compound; symmetry; functional; μ_spin(Pt) [μ_B]
cubic Pt (platinum); Fm3̄m; optB88-vdW; 0.00